Simulation summary

Q: What does LDA give for TiPt2Al5 (space group I4/mmm) (-1.2% uniaxial strain along [100])?
A: The density of states within about 0.2 eV of the Fermi level is 0.310 states/eV per atom.

Q: What does PBEsol give for Cr7Pb (space group I4/mmm) (on the lattice of Cr7Ga) (remark: doubtful)?
A: The density of states within about 0.2 eV of the Fermi level is 0.757 states/eV per atom, the spin polarisation near the Fermi level is -7.60 %, the shear modulus (Hill average) is 109.7 GPa, the Young's modulus (Hill average) is 291.2 GPa, the elastic constant C11 is 452.8 GPa and the elastic constant C12 is 205.2 GPa.

Task: estimate the AM05 result for Ta2V3Rh (space group R-3m).
Answer: density of states within about 0.2 eV of the Fermi level 1.062 states/eV per atom

Task: estimate the PBEsol result for FeCo3Ni4 (space group Immm) (-0.8% biaxial strain in the (100) plane).
Answer: density of states within about 0.2 eV of the Fermi level 1.106 states/eV per atom, spin polarisation near the Fermi level -66.41 %, largest spin moment on one atom 2.533 μB, energy relative to the unstrained cell 1.255 meV/atom and mean in-plane stress, positive in tension -2.341 GPa

Task: estimate the PBEsol result for GdMnRuPb2 (space group I-4m2).
Answer: density of states within about 0.2 eV of the Fermi level 0.844 states/eV per atom, spin polarisation near the Fermi level -30.68 % and largest spin moment on one atom 6.841 μB

Q: What does rSCAN give for MgRuIrSn (space group F-43m)?
A: The density of states within about 0.2 eV of the Fermi level is 0.308 states/eV per atom and the mean Fermi velocity is 8.160 10⁵ m/s.

Q: What does PBEsol give for Nb2Ni (space group P4/nmm)?
A: The density of states within about 0.2 eV of the Fermi level is 0.966 states/eV per atom.

Task: estimate the BEEF-vdW result for TiMo2SiN2 (space group P4mm) (on the lattice of CrMo2SiN2).
Answer: density of states within about 0.2 eV of the Fermi level 0.884 states/eV per atom

Q: What does PBEsol give for In3Se2 (space group R-3m)?
A: The density of states within about 0.2 eV of the Fermi level is 0.290 states/eV per atom.

Q: What does r2SCAN give for Co2Pd6Ni (space group Fmmm) (+1.5% biaxial strain in the (001) plane, other dimensions held)?
A: The density of states within about 0.2 eV of the Fermi level is 0.777 states/eV per atom, the spin polarisation near the Fermi level is -57.41 %, the largest spin moment on one atom is 2.257 μB, the energy relative to the unstrained cell is 6.719 meV/atom and the mean in-plane stress, positive in tension is 5.116 GPa.

Task: estimate the HSE06 result for Zr6PdSe2 (space group P-62m) (at 15 GPa).
Answer: density of states within about 0.2 eV of the Fermi level 0.356 states/eV per atom

Q: What does r2SCAN give for TaCo2Al5 (space group I4/mmm) (at 1.5 GPa)?
A: The density of states within about 0.2 eV of the Fermi level is 0.158 states/eV per atom.

Q: What does BLYP give for NiCu6Zn (space group P4/mmm) (+0.75% biaxial strain in the (001) plane)?
A: The density of states within about 0.2 eV of the Fermi level is 0.342 states/eV per atom.

Q: What does PBEsol give for Ir7Al (space group I4/mmm)?
A: The density of states within about 0.2 eV of the Fermi level is 0.771 states/eV per atom.

Task: estimate the PBEsol+SOC result for CrPd3 (space group I4/mmm) (-2.4% biaxial strain in the (001) plane).
Answer: density of states within about 0.2 eV of the Fermi level 1.251 states/eV per atom, largest spin moment on one atom 2.635 μB and largest orbital moment on one atom, in size 0.032 μB

Task: estimate the vdW-DF-C09 result for Pb3SiSe (space group Imma).
Answer: density of states within about 0.2 eV of the Fermi level 0.380 states/eV per atom

Q: What does rev-vdW-DF2 give for Nb2CS2 (space group R-3m) (+0.8% uniaxial strain along [11-20])?
A: The density of states within about 0.2 eV of the Fermi level is 0.323 states/eV per atom, the energy relative to the unstrained cell is 0.773 meV/atom and the uniaxial stress, positive in tension is 1.973 GPa.

Task: estimate the r2SCAN result for VSe (space group P6_3/mmc) (+0.8% uniaxial strain along [1-100]) (remark: not the ground state).
Answer: density of states within about 0.2 eV of the Fermi level 0.089 states/eV per atom, spin polarisation near the Fermi level 34.73 %, largest spin moment on one atom 2.716 μB, energy relative to the unstrained cell 0.401 meV/atom and uniaxial stress, positive in tension 0.828 GPa

Q: What does LDA give for Ca5Pb4Al (space group P4/mmm) (at 1 GPa)?
A: The density of states within about 0.2 eV of the Fermi level is 0.363 states/eV per atom.

Task: estimate the HSE06 result for ordered LaRh2Ga0.5Al1.5 (space group P-4m2).
Answer: density of states within about 0.2 eV of the Fermi level 0.411 states/eV per atom, shear modulus (Hill average) 35.22 GPa, Young's modulus (Hill average) 96.37 GPa, elastic constant C11 183.3 GPa, elastic constant C12 86.96 GPa and elastic constant C13 94.34 GPa

Task: estimate the LAK result for Pt2Al3 (space group P-3m1) (+2.25% shear strain between [0001] and [1-100]).
Answer: density of states within about 0.2 eV of the Fermi level 0.162 states/eV per atom

Task: estimate the LDA result for Rh8Ag (space group I4/mmm).
Answer: density of states within about 0.2 eV of the Fermi level 1.507 states/eV per atom

Task: estimate the PBEsol result for PdAgSn4 (space group P4/mmm).
Answer: density of states within about 0.2 eV of the Fermi level 0.382 states/eV per atom

Q: What does AM05 give for WAu5 (space group P-62m)?
A: The density of states within about 0.2 eV of the Fermi level is 0.567 states/eV per atom.